Calculated properties

DFT (r2SCAN) predicts that the Ca_Mg defect in ordered Mg₀.₁₂₅Zn₀.₈₇₅Se (space group F4̄3m, #216) (ordered alloy) has a distance from the Ca atom to its nearest neighbour, Se (charge 0) of 2.75 Å and a displacement of the Ca atom from the lattice site (charge 0) of 0.03 Å.